First-principles data

As measured, NbSi2 (P6222) has a formation enthalpy of -138 kJ/mol (298 K). Within r2SCAN+rVV10, hexagonal niobium disilicide (space group P6/mmm) is found to have an E_f of -0.1 eV/atom.

TiV6Mn2 (space group C2/m) was studied in DFT-HSE06, where its E_f equals 0.2 eV/atom.

tetragonal AgGa₅ (space group I4/mcm) was studied in TM (remark: doubtful: it includes the strain energy of another functional's geometry), where its E_f equals 0.0 eV/atom.

Within DFT-HSE06, tetragonal Ba₂Pt₂Pd₂P₃ (space group I4̄m2) is found to have an E_f of -1.0 eV/atom.

NbCoNiAl (space group P-43m) was studied in DFT-PBEsol, where its E_f equals -0.4 eV/atom.

hexagonal CdSc₂HfO₆ (space group P6̄m2) was studied in SevenNet-l3i5 (machine-learned potential), where its E_f equals -2.7 eV/atom.

Within DFT-HSE06, orthorhombic AuCu₅Sn₂ (space group Pmm2) (remark: doubtful: it includes the strain energy of another functional's geometry) is found to have an E_f of -0.1 eV/atom.

Within PET-OMat-S (machine-learned potential), tetragonal Au₃Cu₄Si (space group P4/mmm) is found to have an E_f of 0.0 eV/atom.

rhombohedral LiSmSe₂ (space group R3̄m) was studied in DFT-r2SCAN, where its E_f equals -1.8 eV/atom.

tetragonal Mn₄Ni₅ (space group I4/mmm) was studied in MACE-MPA-0 (machine-learned potential) (remark: not the ground state), where its E_f equals 0.0 eV/atom.

orthorhombic MgZn₂SeTe₂ (space group Immm) was studied in SevenNet-0 (machine-learned potential), where its E_f equals -0.5 eV/atom.

trigonal NiAgB₂Br₈ (space group P3̄m1) was studied in DFT-r2SCAN, where its E_f equals -0.4 eV/atom.